crystal & case & functional & remark & lowest-energy charge state with the Fermi level at the GaAs valence band edge [e] & equilibrium charge state with E$_{F}$ at the conduction band edge of GaAs [e] \\
\hline
Ga on As's site near the interface of pseudomorphic Al0.25Ga0.75As on GaAs(001) & 4.9 Å into the Al0.25Ga0.75As from interface 1, at a site bonded to 1 Al + 3 Ga & HISS & one site in one model; shallow levels aren't counted & 1 & -2 \\
Ga dangling bond (two As and one O neighbours) near the interface of Al$_{2}$O$_{3}$ on Ga-terminated GaAs(001) & 0.7 Å into the GaAs from interface 1, the upper cation-terminated (001) face of GaAs against Al2O3 & DFT (r2SCAN) & one site in one model; shallow levels aren't counted & 1 & 0.00 \\
Ga dangling bond (backed by three As) with added H near the interface of HfO2 on GaAs(110) & 0.9 Å into the GaAs from interface 1, the upper (110) face of GaAs against HfO2 & HISS & one site in one model; shallow levels aren't counted; a lower structure may be missing & 0.00 & -2 \\